Calculated properties

With r2SCAN with HSE06 band edges, we obtain for a substitutional lanthanum impurity at the strontium site (La(Sr)) in monoclinic SrZn2As2O8 [P21/c, no. 14] an unpaired-spin count for q = +1 of 0.00, an unpaired-spin count for q = 0 of 1 and an unpaired-spin count for q = -1 of 0.00.
With r2SCAN with HSE06 band edges, we obtain for an aluminum antisite on the scandium site (Al(Sc)) in monoclinic Al4Sc2Ba6O15 [P2/c, no. 13] (remark: further charges may be stable) an unpaired-spin count for q = +1 of 1, an unpaired-spin count for q = 0 of 0.00 and an unpaired-spin count for q = -2 of 0.00.
Calculations on a substitutional sodium impurity at the gallium site (Na(Ga)) in wurtzite GaN [P63mc, no. 186] with r2SCAN with HSE06 band edges (remark: further charges may be stable) yield an unpaired-spin count for q = +1 of 3, an unpaired-spin count for q = 0 of 2, an unpaired-spin count for q = -1 of 1 and an unpaired-spin count for q = -2 of 0.00.
Calculations on S on Se's site in Sr5SeS4 [C2/m] with r2SCAN+rVV10 with HSE06 band edges yield an unpaired-spin count for q = +1 of 1 and an unpaired-spin count for q = 0 of 0.00.
With r2SCAN+rVV10 with HSE06 band edges, we obtain for Sn on K's site in K3PaSn2S6 [C2/m] (site 4g at 0 0.32 0) (remark: further charges may be stable) an unpaired-spin count for q = +1 of 0.00 and an unpaired-spin count for q = 0 of 1.
Calculations on Mg on Al's site in Mg2Al4Si5O18 [Cccm] (site 8k at 0.25 0.25 0.25) with r2SCAN with HSE06 band edges (remark: further charges may be stable) yield an unpaired-spin count for q = 0 of 1 and an unpaired-spin count for q = -1 of 0.00.
With r2SCAN+rVV10 with HSE06 band edges, we obtain for N vacancy in C18H18Br2N2 [P21/c] (remark: Its formation energy is below zero at every Fermi level, so either the crystal takes up this defect in bulk, or a competing phase that would limit it isn't listed) an unpaired-spin count for q = +1 of 0.00, an unpaired-spin count for q = 0 of 1 and an unpaired-spin count for q = -1 of 0.00.
Calculations on a substitutional nitrogen impurity at the selenium site (N(Se)) in orthorhombic Al2SrSe4 [Cccm, no. 66] (Wyckoff position 8l (0.24, 0.92, 0)) with r2SCAN+rVV10 with HSE06 band edges yield an unpaired-spin count for q = +1 of 0.00, an unpaired-spin count for q = 0 of 1 and an unpaired-spin count for q = -1 of 0.00.
With r2SCAN with HSE06 band edges, we obtain for Hf vacancy in HfO2 [P42/nmc] an unpaired-spin count for q = +2 of 0.00, an unpaired-spin count for q = +1 of 1, an unpaired-spin count for q = 0 of 0.00, an unpaired-spin count for q = -1 of 1, an unpaired-spin count for q = -2 of 0.00 and an unpaired-spin count for q = -4 of 0.00.
With r2SCAN with HSE06 band edges, we obtain for Ce on Na's site in Na3SbO3 [I-43m] an unpaired-spin count for q = +3 of 0.00, an unpaired-spin count for q = +2 of 1, an unpaired-spin count for q = 0 of 1, an unpaired-spin count for q = -1 of 0.00 and an unpaired-spin count for q = -2 of 1.
With r2SCAN with HSE06 band edges, we obtain for a substitutional vanadium impurity at the gallium site in cubic ordered GaAs0.75P0.25 [P-43m, no. 215] an unpaired-spin count for q = 0 of 2 and an unpaired-spin count for q = -1 of 3.
Calculations on the oxygen self-interstitial (O(i)) in monoclinic Ga2Si2O7 [P21/c, no. 14] with r2SCAN with HSE06 band edges (remark: further charges may be stable) yield an unpaired-spin count for q = +2 of 0.00, an unpaired-spin count for q = +1 of 1, an unpaired-spin count for q = 0 of 0.00 and an unpaired-spin count for q = -2 of 0.00.
Calculations on a substitutional tin impurity at the bismuth site (Sn(Bi)) in trigonal Mg4Bi2O9 [P-3c1, no. 165] with r2SCAN with HSE06 band edges (remark: further charges may be stable) yield an unpaired-spin count for q = 0 of 1 and an unpaired-spin count for q = -1 of 0.00.
With r2SCAN with HSE06 band edges, we obtain for a sulfur vacancy defect (v(S)) in orthorhombic Al5As3S3 [Pmm2, no. 25] (site multiplicity 2, Wyckoff letter h, frac. coords 0.5 0.34 0.27) an unpaired-spin count for q = +2 of 0.00, an unpaired-spin count for q = 0 of 0.00, an unpaired-spin count for q = -1 of 1 and an unpaired-spin count for q = -2 of 0.00.
With r2SCAN with HSE06 band edges, we obtain for N on O's site in Pr2(HPO3)3·H2O [P21/c] (site 4e at 0.34 0.12 0.8) an unpaired-spin count for q = +1 of 0.00, an unpaired-spin count for q = 0 of 1 and an unpaired-spin count for q = -1 of 0.00.
Calculations on Al vacancy in GaAlO3 [Pna21] (site 4a at 0.19 0.16 0.41) with r2SCAN with HSE06 band edges yield an unpaired-spin count for q = -2 of 1 and an unpaired-spin count for q = -3 of 0.00.
With r2SCAN with HSE06 band edges, we obtain for a phosphorus vacancy defect (v(P)) in orthorhombic SnZnAsP [I212121, no. 24] (remark: further charges may be stable) an unpaired-spin count for q = 0 of 1 and an unpaired-spin count for q = -1 of 0.00.
Calculations on a substitutional fluorine impurity at the oxygen site (F(O)) in monoclinic Al2Y4O9 [P21/c, no. 14] (crystallographic site 4e, x/a = 0.08, y/b = 0.51, z/c = 0.39) with r2SCAN with HSE06 band edges yield an unpaired-spin count for q = +1 of 0.00, an unpaired-spin count for q = 0 of 1 and an unpaired-spin count for q = -1 of 0.00.
With r2SCAN+rVV10 with HSE06 band edges, we obtain for a substitutional nitrogen impurity at the selenium site (N(Se)) in monoclinic CsTeSe3 [P21/c, no. 14] (crystallographic site 4e, x/a = 0.12, y/b = 0.6, z/c = 0.47) (remark: further charges may be stable) an unpaired-spin count for q = 0 of 1 and an unpaired-spin count for q = -1 of 0.00.
Calculations on an interstitial hydrogen atom (H(i)) in orthorhombic Ni3Ta2S8 [Pbam, no. 55] with r2SCAN with HSE06 band edges (remark: further charges may be stable) yield an unpaired-spin count for q = +1 of 0.00 and an unpaired-spin count for q = 0 of 1.
With r2SCAN with HSE06 band edges, we obtain for W on Ta's site in CsTaB2O6 [Pmn21] an unpaired-spin count for q = +1 of 0.00, an unpaired-spin count for q = 0 of 1 and an unpaired-spin count for q = -1 of 2.
With r2SCAN with HSE06 band edges, we obtain for a substitutional lithium impurity at the magnesium site (Li(Mg)) in dolomite-type MgSnB2O6 (remark: further charges may be stable) an unpaired-spin count for q = 0 of 1 and an unpaired-spin count for q = -1 of 0.00.
With r2SCAN with HSE06 band edges, we obtain for the germanium self-interstitial (Ge(i)) in tetragonal MgGeAs2 [I-42d, no. 122] (remark: further charges may be stable) an unpaired-spin count for q = +2 of 0.00, an unpaired-spin count for q = +1 of 1 and an unpaired-spin count for q = 0 of 0.00.
With r2SCAN with HSE06 band edges, we obtain for a substitutional fluorine impurity at the oxygen site (F(O)) in tetragonal MoMgSr2O6 (site multiplicity 8, Wyckoff letter h, frac. coords 0.22 0.29 0) (remark: further charges may be stable) an unpaired-spin count for q = +1 of 0.00 and an unpaired-spin count for q = 0 of 1.